Calculated properties

HSE06-D3(BJ)//r2SCAN+rVV10 gives the reaction Si-H* + MoO2Cl2 → Si-MoO2Cl* + HCl (ligand exchange on a hydrogen-ended surface) on Si(111), with one H on each top Si atom (1.15 nm² cell) (remark: not checked against measurements) a ΔE_ads before reaction (negative if bound) of -0.49 eV, an E_rxn (separated products vs. separated reactants) of 0.30 eV, a ΔE_rxn from the separated reactants to the adsorbed products, prior to desorption of 0.03 eV and a desorption energy of the volatile product of 0.26 eV.
ωB97M-V//r2SCAN+rVV10 with a CCSD(T) cluster correction predicts that the etch step (*O)Si(CH3)3 + HI(g) → (*O)SiI(CH3)2 + CH4(g) (HI replacing CH3) on trimethylsilylated α-cristobalite SiO2(101) with 2.4 OSiMe3 and 2.4 OH per nm² (surface unit cell of 1.63 nm²) (remark: not checked against measurements) has an adsorption energy of the reactant in the initial state, negative when bound of -0.18 eV, a reaction energy at infinite separation of both reactants and products of -1.00 eV, a ΔE_rxn (separated reactants → adsorbed products, before desorption) of -1.22 eV and an energy to desorb the gaseous product of 0.22 eV.